Computed values

When Y24Cu7MoO48 (space group P1, no. 1) is calculated with r2SCAN+U (remark: the magnetic order is undecided), the net magnetic moment is 0.04 μB/atom.
When the (011) surface of Zr2PtSi2 (space group Immm) is calculated with r2SCAN, the work function is 3.90 eV.
We ran r2SCAN+rVV10 on Cd8Zn23MnTe32 (space group P-42m, no. 111) (remark: the magnetic order is undecided) and found that its largest atomic moment is 4.36 μB, its magnetisation is 0.03 T and its lead of parallel spins over the best other order is 0.0 meV per magnetic atom.
We ran r2SCAN on ordered Hf0.5Zr0.5N (space group P4/mmm, no. 123) and found that its bulk modulus is 274 GPa.
When chalcopyrite magnesium silicon phosphide (space group I-42d, no. 122) is calculated with r2SCAN+rVV10, the formation energy is -0.52 eV/atom.
When the (10-10) surface of ThFeCo4 (space group P-6m2) is calculated with r2SCAN (remark: on the ThCo side of (10−10), next to Co and Th), the energy of H2's fragments side by side in r2SCAN is -1.98 eV.
When LaCoAl4 (space group Pmma, no. 51) is calculated with r2SCAN, the formation energy is -0.50 eV/atom.
When BaSr2Y2Cu2PtO10 (space group Cm, no. 8) (start: r²SCAN) is calculated with G0W0@r2SCAN, the band gap by G0W0 from r2SCAN is 3.06 eV, the least direct gap within one spin by G0W0 from r2SCAN is 3.22 eV, the splitting of the conduction edge between the spins by G0W0 from r2SCAN is 0.09 eV and the splitting of the valence edge between the spins by G0W0 from r2SCAN is 0.04 eV.
We ran r2SCAN on AlSiP3 (space group Pnma, no. 62) and found that its density is 2.76 g/cm³, its energy above competing phases is 12 meV/atom and its cohesive energy is 4.06 eV/atom.
We ran r2SCAN on Mg32Nb15VO72 (space group P3) and found that its volume is 10.7 Å³/atom.
When Cu2Ga2TeSe3 (space group C2) is calculated with r2SCAN, the formation energy is -0.50 eV/atom.
We ran r2SCAN on a (2 1 0) slab of ordered GaAl2O5 (space group Pnnm, no. 58) (remark: perhaps lowered by a distortion) and found that its surface energy is 1.33 J/m2.
We ran r2SCAN on aluminum niobate (space group I41md, no. 109) and found that its volume is 10.3 Å³/atom.
When a neutral missing Te atom (V_Te) in Mg2Cd2Te3Se (space group C2, no. 5) is calculated with r2SCAN, the change of the net moment by a vacancy is 0.00 μB.
We ran HSE06 on Pr3HoO6 (space group Ia-3, no. 206) (remark: 4f levels left out) and found that its calculated band gap is 4.74 eV.
When Sr2CaF6 (space group Immm) is calculated with r2SCAN+rVV10, the density is 4.04 g/cm³, the energy above competing phases is 11 meV/atom and the cohesive energy is 5.54 eV/atom.